Calculated properties

compound, space group, system, theory, remark, result
HfVCS, P6̄m2, at the lattice parameters of HfNbCS, PBEsol+DMFT, -, largest lasting moment of a d shell in the paramagnet 0.578 μB; largest instantaneous moment of a d shell 1.934 μB; mass enhancement of the quasiparticles 1.522
A15 Mo₃Al, -, -, PBEsol+DMFT, -, largest lasting moment of a d shell in the paramagnet 0.078 μB; largest instantaneous moment of a d shell 1.755 μB; mass enhancement of the quasiparticles 1.104
NiAg8, I4/mmm, -, PBEsol+DMFT, -, largest lasting moment of a d shell in the paramagnet 0.437 μB; largest instantaneous moment of a d shell 0.985 μB; mass enhancement of the quasiparticles 1.676
HfNbSe₄, P2/m, -, PBEsol+DMFT, -, largest lasting moment of a d shell in the paramagnet 0.237 μB; largest instantaneous moment of a d shell 1.707 μB; mass enhancement of the quasiparticles 1.133
NiVP₂, P6₃/mmc, -, PBEsol+DMFT, -, largest lasting moment of a d shell in the paramagnet 0.150 μB; largest instantaneous moment of a d shell 1.808 μB; mass enhancement of the quasiparticles 1.186
ZrTiIr₆, P4/mmm, -, PBEsol+DMFT, -, largest lasting moment of a d shell in the paramagnet 0.014 μB; largest instantaneous moment of a d shell 1.558 μB; mass enhancement of the quasiparticles 1.011
ErCoAg, Imma, -, PBEsol+DMFT, -, largest lasting moment of a d shell in the paramagnet 0.516 μB; largest instantaneous moment of a d shell 1.524 μB; mass enhancement of the quasiparticles 1.687
Sc₂NiIr, Cmmm, -, PBEsol+DMFT, -, largest lasting moment of a d shell in the paramagnet 0.095 μB; largest instantaneous moment of a d shell 1.008 μB; mass enhancement of the quasiparticles 1.156
VS2, Pa-3, on the lattice of MnS2, PBEsol+DMFT, -, largest lasting moment of a d shell in the paramagnet 2.782 μB; largest instantaneous moment of a d shell 3.010 μB
TiMoSi2, Pmm2, -, PBEsol+DMFT, -, largest lasting moment of a d shell in the paramagnet 0.083 μB; largest instantaneous moment of a d shell 1.725 μB; mass enhancement of the quasiparticles 1.104
TiSe2, I41/amd, -, PBEsol+DMFT, -, largest lasting moment of a d shell in the paramagnet 0.065 μB; largest instantaneous moment of a d shell 1.496 μB; mass enhancement of the quasiparticles 1.082
La₂FeAlO₆, I4/m, -, PBEsol+DMFT, not the ground state, largest lasting moment of a d shell in the paramagnet 4.674 μB; largest instantaneous moment of a d shell 4.703 μB
NiAl₄, I4/mmm, -, PBEsol+DMFT, -, largest lasting moment of a d shell in the paramagnet 0.020 μB; largest instantaneous moment of a d shell 0.930 μB; mass enhancement of the quasiparticles 1.048
FeMn₄, I4/m, at 8 GPa, PBEsol+DMFT, -, largest lasting moment of a d shell in the paramagnet 0.571 μB; largest instantaneous moment of a d shell 2.092 μB; mass enhancement of the quasiparticles 1.734
YMn2O6, P-31m, -, PBEsol+DMFT, -, largest lasting moment of a d shell in the paramagnet 2.373 μB; largest instantaneous moment of a d shell 2.752 μB
LiScNiPb, F4̄3m, -, PBEsol+DMFT, -, largest lasting moment of a d shell in the paramagnet 0.008 μB; largest instantaneous moment of a d shell 0.966 μB
VMoN, P31m, at the lattice parameters of TiMoN, PBEsol+DMFT, -, largest lasting moment of a d shell in the paramagnet 0.314 μB; largest instantaneous moment of a d shell 1.853 μB; mass enhancement of the quasiparticles 1.317
Nb₃W₃Ge₂Si, P6̄2m, -, PBEsol+DMFT, -, largest lasting moment of a d shell in the paramagnet 0.061 μB; largest instantaneous moment of a d shell 1.702 μB; mass enhancement of the quasiparticles 1.035
MgTi₂Pt₃, P4/mmm, -, PBEsol+DMFT, -, largest lasting moment of a d shell in the paramagnet 0.280 μB; largest instantaneous moment of a d shell 1.616 μB; mass enhancement of the quasiparticles 1.266
Mn₂FeSi, P4/mmm, at the lattice parameters of Mn₂FeZn, PBEsol+DMFT, -, largest lasting moment of a d shell in the paramagnet 2.103 μB; largest instantaneous moment of a d shell 2.453 μB
V₄AuSiC₂, P6̄m2, -, PBEsol+DMFT, -, largest lasting moment of a d shell in the paramagnet 0.214 μB; largest instantaneous moment of a d shell 1.801 μB; mass enhancement of the quasiparticles 1.204
NiAs-type titanium arsenide, -, shear strain of +4.5% between the [112̄0] and [11̄00] directions, PBEsol+DMFT, -, largest lasting moment of a d shell in the paramagnet 0.194 μB; largest instantaneous moment of a d shell 1.607 μB; mass enhancement of the quasiparticles 1.234
Zr₂Fe₂Al, C2/m, -, PBEsol+DMFT, -, largest lasting moment of a d shell in the paramagnet 0.359 μB; largest instantaneous moment of a d shell 1.810 μB; mass enhancement of the quasiparticles 1.308
V₅Ni, P2/m, biaxially strained by +0.5% in the (001) plane, PBEsol+DMFT, -, largest lasting moment of a d shell in the paramagnet 0.449 μB; largest instantaneous moment of a d shell 1.964 μB; mass enhancement of the quasiparticles 1.374
Nb₂RuZn, P4/mmm, -, PBEsol+DMFT, -, largest lasting moment of a d shell in the paramagnet 0.107 μB; largest instantaneous moment of a d shell 1.758 μB; mass enhancement of the quasiparticles 1.138
Zr₂WTiSi₄, Pm, -, PBEsol+DMFT, -, largest lasting moment of a d shell in the paramagnet 0.104 μB; largest instantaneous moment of a d shell 1.631 μB; mass enhancement of the quasiparticles 1.046
ZrTiSi, P4/nmm, -, PBEsol+DMFT, -, largest lasting moment of a d shell in the paramagnet 0.281 μB; largest instantaneous moment of a d shell 1.656 μB; mass enhancement of the quasiparticles 1.241
Ti₂Ni₂InBi, I4̄2d, -, PBEsol+DMFT, -, largest lasting moment of a d shell in the paramagnet 0.019 μB; largest instantaneous moment of a d shell 1.647 μB
NiAg5, Cmmm, -, PBEsol+DMFT, -, largest lasting moment of a d shell in the paramagnet 0.453 μB; largest instantaneous moment of a d shell 0.992 μB; mass enhancement of the quasiparticles 2.016
MoRh, P4/mmm, -, PBEsol+DMFT, -, largest lasting moment of a d shell in the paramagnet 0.045 μB; largest instantaneous moment of a d shell 1.774 μB; mass enhancement of the quasiparticles 1.135
Hf₂MoN₃, Immm, -, PBEsol+DMFT, -, largest lasting moment of a d shell in the paramagnet 0.223 μB; largest instantaneous moment of a d shell 1.619 μB; mass enhancement of the quasiparticles 1.173
MoZn₂Al, P4/mmm, -, PBEsol+DMFT, -, largest lasting moment of a d shell in the paramagnet 0.286 μB; largest instantaneous moment of a d shell 1.704 μB; mass enhancement of the quasiparticles 1.213